the gas-phase reaction TiI4 + NH3 → TiI3(NH2) + HI by transition-state theory on PBE0-D3(BJ) (remark: not checked against measurements; the saddle lies below the separated products; the barrier from the reactants' complex may be much higher) => log10 of the rate per molecule in s⁻¹ under 100 Pa of the co-reactant (200 °C) -2.5, log10 of the rate per molecule in s⁻¹ under 100 Pa of the co-reactant (300 °C) -1.4, log10 of the rate per molecule in s⁻¹ under 100 Pa of the co-reactant (400 °C) -0.6
the gas-phase reaction RuCpEt(CO)2 + SiH4 → RuCpH(CO)2 + SiH3Et by transition-state theory on ωB97M-V (remark: not checked against measurements; the program warned about an electronic state; oxidative addition wasn't searched) => log10 of the rate per molecule in s⁻¹ under 100 Pa of the co-reactant (200 °C) -31.0, log10 of the rate per molecule in s⁻¹ under 100 Pa of the co-reactant (300 °C) -25.1, log10 of the rate per molecule in s⁻¹ under 100 Pa of the co-reactant (400 °C) -21.0